Simulation summary

## orthorhombic NbPdSi (space group Pnma), neutral vacant Nb site (Va_Nb), Nb-rich chemical potentials
r2SCAN+rVV10 results
energy of formation: 2.50 eV

## tetragonal Hf26Ta4Mo2C19N13 (space group P4/mmm), neutral vacant N site (Va_N), N-rich chemical potentials
r2SCAN results
energy of formation: 0.91 eV

## cubic ScAgSi (space group F-43m), neutral vacant Ag site (Va_Ag), Ag-rich chemical potentials
r2SCAN+rVV10 results
energy of formation: 1.58 eV

## rhombohedral PbB2O4 (space group R3c), neutral vacant O site (Va_O), O-rich chemical potentials
r2SCAN results
energy of formation: 5.53 eV

## monoclinic Sr2CoRuO6 (space group C2/m), neutral vacant O site (Va_O), O-rich chemical potentials
r2SCAN results
energy of formation: 3.01 eV

## gamma-Mg2GeO4, neutral vacant O site (Va_O), O-rich chemical potentials
r2SCAN results
energy of formation: 5.00 eV

## orthorhombic CaGeO3 perovskite, neutral vacant O site (Va_O), O-rich chemical potentials
r2SCAN results
energy of formation: 4.93 eV

## cubic Fe2VAl (space group Fm-3m), neutral vacant Fe site (Va_Fe), Fe-rich chemical potentials
r2SCAN results
energy of formation: 1.88 eV

## Ba7Nb28O43 (space group P2/m), neutral O vacancy, O-rich
r2SCAN results
energy of formation: 1.67 eV

## tetragonal La2Ni3PdSb4 (space group P4/nmm), neutral vacant Ni site (Va_Ni), Ni-rich chemical potentials
r2SCAN results
energy of formation: 0.19 eV

## cubic Pd3Se4 (space group Fd-3m), neutral vacant Se site (Va_Se), Se-rich chemical potentials
r2SCAN results
energy of formation: 1.45 eV

## orthorhombic Pt3Cd7 (space group Imm2), neutral vacant Pt site (Va_Pt), Pt-rich chemical potentials
r2SCAN results
energy of formation: 0.01 eV

## tetragonal TlAcW2O8 (space group I-4), neutral vacant Tl site (Va_Tl), Tl-rich chemical potentials
r2SCAN results
energy of formation: 2.89 eV

## triclinic NiAlO(AsO4) (space group P-1), neutral vacant O site (Va_O), O-rich chemical potentials
r2SCAN+U results
energy of formation: 2.72 eV

## Pb4TiIr3O14 (space group R-3m), neutral O vacancy, O-rich
r2SCAN results
energy of formation: -0.60 eV

## tetragonal NaBa2Sr2SiS4 (space group I-4), neutral vacant S site (Va_S), S-rich chemical potentials
r2SCAN results
energy of formation: 5.04 eV